lone Cl adatom on pristine Si(100) (asymmetric dimers, p(2×2) periodicity) by transition-state theory on PBEsol with r2SCAN+rVV10's prefactor (remark: the same calculation in r2SCAN+rVV10 missed its lab check on barriers) -> rate per path of hopping in the second easiest direction (25 °C) 6.6e-09 s⁻¹, rate per path of hopping in the second easiest direction (100 °C) 0.00010 s⁻¹, rate per path of hopping in the second easiest direction (250 °C) 6.0 s⁻¹, rate per path of hopping in the second easiest direction (400 °C) 2700 s⁻¹